Computed values

Bis(cyclopentadienyl)ruthenium adsorbed on a full inhibitor layer of trimethoxy(propyl)silane (bound by Si(nPr)(OMe)3 + H* → SiC5H13O2* + CH4O; 2.8 per nm²) on amorphous SiO2 with 4.1 OH per nm² (1.45 nm² cell) was studied in rev-vdW-DF2//r2SCAN+rVV10 (remark: not checked against measurements; one patch of a glass that a learned potential made; the slab has a lower form), where its molecular adsorption energy (negative if bound) equals -0.48 eV.
Within r2SCAN+rVV10, RuO4 adsorbed on a full inhibitor layer of butanoic acid (bound by nPrCOOH → C4H7O2* + ½ H2; 6.1 per nm²) on bare Cu(111) slab (supercell area of 1.48 nm²) (remark: not checked against measurements; it binds more strongly between the inhibitors; the adsorbed precursor is ionized, so this holds only at about one per cell) is found to have a molecular adsorption energy (negative if bound) of -0.77 eV.